Calculated properties

| Crystal | Symmetry | Case | Method | Calculated widest gap near the Fermi level [eV] | Calculated gap between filled and empty levels [eV] |
|---|---|---|---|---|---|
| BaAl2Se2Te2 | Cccm | point defect Br_Se, 1-in-8 replacement | GGA-PBEsol | 1.705 | 0.000 |